DFT (r2SCAN) predicts that an O atom (bonded to 2 In and 2 Zn; 3.15 Å from the defect) at an O vacancy (charge +2; the missing O was bonded to 3 In and 1 Zn; nearest metals In at 2.2 Å, In at 2.4 Å, Zn at 2.5 Å, In at 2.5 Å and Zn at 3.1 Å) in glassy InGaZnO4 (remark: such values missed their lab check; a learned potential made the glass; the sign means little, as η is near 1) has an oxygen-17 quadrupolar coupling C_Q of 3.71 MHz and an EFG asymmetry parameter η of 0.95.
hybrid DFT (HSE06) gives a missing O atom neighboring Al-site Si (V_O–Si_Al) in sapphire (Al2O3) (charge 0, spin 1/2, about C1 symmetry, nucleus: O with 1 Si at 1.81 Å and 3 Al at 1.88 to 1.98 Å, 1.81 Å from the atom with the most spin) (remark: this charge is never the stable one) a ¹⁷O HFC principal value Aii (lowest in magnitude) of -49.1 MHz, a principal component of A(¹⁷O) with the second-largest magnitude of -49.4 MHz, an oxygen-17 hyperfine interaction tensor eigenvalue farthest from zero of -66.2 MHz and a core contribution to the ¹⁷O Fermi contact term of 3.50 MHz.
r²SCAN+rVV10 predicts that W on free-standing pristine graphene under +4% biaxial strain (tensile) (remark: not checked against measurements; assumes that the spin changes freely) has a ΔE‡ for passage through the sheet, relative to the landing site of 3.64 eV.
ωB97M(2)//PBE0-D3(BJ) gives the gas-phase reaction In(CF3)Cl2 → In(CF3)Cl + Cl (remark: not checked against measurements) a bond dissociation energy at 298 K (as an enthalpy) of 368.6 kJ mol⁻¹.
PBEsol with a finer k-mesh on r²SCAN+rVV10 geometries gives a metal-ferroelectric-metal stack of (001)-oriented Pca2_1 Hf0.5Zr0.5O2 and Si-terminated CoSi2(001) at zero bias (single-domain ordered alloy with 6 cation layers, abrupt contacts to fluorite-type CoSi2 strained to the film's lattice, zero of polarization at cubic fluorite) (remark: the same calculation in HSE06 missed its lab check; the electrode is strained by up to 5.1%; the film is so thin that its interfaces distort its middle) a Φn (P pointing away from the interface) of 1.28 eV, a φBn at the interface where P points from the film into the electrode of 1.23 eV, a p-type Schottky barrier with polarisation pointing away from the interface of 2.80 eV and a hole barrier height for polarization directed toward the interface of 2.85 eV.
PBEsol on rescaled r²SCAN geometries predicts that the Mn_Al + N_i defect complex in cubic Al [Fm-3m, no. 225] (108-site supercell, pair distance 1.93 Å, no shared host neighbors, N coordinated to 3 Al) (remark: not checked against measurements; takes r2SCAN's k-mesh correction, which is too large for this functional) has a binding energy Eb (positive values indicate an attractive interaction) of -0.380 eV.
PBEsol ΔSCF on r²SCAN geometries gives O-site F neighboring Si-site C (F_O–C_Si) in α-quartz SiO2 [P3_221, no. 154] (charge +1, atom: C with 3 O at 1.28 to 1.29 Å, part of the defect) (remark: such values missed their lab check; less sure, as charge may have moved towards the hole) a C 1s binding energy minus that of carbon substituting for silicon in charge state 0 of 0.91 eV.
r²SCAN+rVV10//rev-vdW-DF2 gives RuO(OH)(ads) → RuO(ads) + OH(ads) on Ru(10-11) (remark: this method puts whole depositions too far uphill) a ΔrE for separately adsorbed species of 0.07 eV.
LAK on r²SCAN geometries gives a Zn atom (neighbours O at 1.92, 2.01, 2.04 and 2.05 Å; nearest metal Ga at 2.81 Å; 2.71 Å from the defect) at an O vacancy holding one H (charge 0; as H on metal; the missing O was bonded to 1 Ga and 2 Zn; nearest metals Zn at 1.8 Å, Zn at 2.1 Å, Zn at 2.7 Å, Zn at 2.8 Å and Ga at 2.8 Å) in amorphous GaZnO_x (Ga/Zn = 1/5) (remark: a learned potential made the glass; the structure isn't a minimum in HSE06; this form is never the stable one in HSE06) a spin-up minus spin-down s-electron count in the atomic PAW sphere of 0.002 electrons, a p-projected spin density integrated over the atomic PAW sphere of 0.001 electrons and a local d spin magnetization in the PAW sphere of 0.003 electrons.
ωB97X-D3(BJ) predicts that gaseous Mo(CO)2(NH3) (name: amminedicarbonylmolybdenum) (remark: a ground state's spin is unsure) has a center-to-ligand Mo-C separation of 1.872 Å, an internuclear separation R(Mo–N) of 2.245 Å, an angle between two Mo–C bonds of 85 deg and a carbon–molybdenum–nitrogen angle of 96 deg.
hybrid DFT (HSE06) gives Cr on Hf's site in 1T-HfS2 [P-3m1] a nearest-neighbour Cr–S distance, charge state 0 of 2.44 Å, an off-center displacement of Cr (charge state 0) of 0.01 Å, a nearest-neighbour Cr–S distance, charge state -1 of 2.45 Å and an off-center displacement of Cr (charge state -1) of 0.00 Å.
transition-state theory on r²SCAN+rVV10 predicts that butylphosphonic acid adsorbed on bare Mo(110) (1.12 nm² cell, gas at 10 Pa) has a common logarithm of the fraction of sites occupied by the intact molecule at equilibrium at 250 °C, disregarding reactions of 0.0.
DFT-PBEsol gives substitutional Zn (Cu site) at the 1/2⟨110⟩ dislocation of edge character in cubic Cu [Fm-3m, no. 225] (b = 1/2⟨110⟩, ξ ∥ ⟨112⟩, (111) glide plane, defect repeated periodically every 8.7 Å along the line) a distance between Zn and its closest neighboring atom in the bulk of 2.53 Å and a q_Löwdin(Zn), bulk of 0.79 e.
rev-vdW-DF2 gives CN on Al/Co-terminated CoAl(110) a d(C_ads–Co_surf), shortest of 1.80 Å, a d(C_ads–Al_surf), shortest of 2.19 Å, a d(N_ads–Co_surf), shortest of 2.18 Å, a d(N_ads–Al_surf), shortest of 2.18 Å and a C–N bond length in the adsorbate of 1.23 Å.
DFT (r2SCAN) gives cleavage on the (110) plane of Si [Fd-3m] (cut between atomic planes 1.92 Å apart) a largest site magnetic moment with the two halves pulled rigidly apart by 1.9 Å of 0.20 μ_B, a largest site magnetic moment with the two halves pulled rigidly apart by 2.6 Å of 0.23 μ_B, a largest site magnetic moment with the two halves pulled rigidly apart by 3.6 Å of 0.24 μ_B and a max. atomic magnetic moment (rigid cleavage, fully separated) of 0.24 μ_B.
RPBE//rev-vdW-DF2 gives SiH3SiHSiH3* → SiH3SiH* + SiH3* on Ni/Si-terminated NiSi(111) (remark: an earlier saddle may be higher) a reaction barrier measured from the adsorbed reactant of 0.72 eV.